Computed values

beta-N4Si3 in P63/m, pair made of germanium on the silicon site and a nitrogen vacancy defect (GeSi–VN), ground-state structure at each charge state q by HSE (remark: the supercell may bias an open shell's anisotropy; a charge isn't stable at this strain; not checked against measurements) → change in defect formation energy at +2% biaxial strain in the (001) plane for charge state 0 -136 meV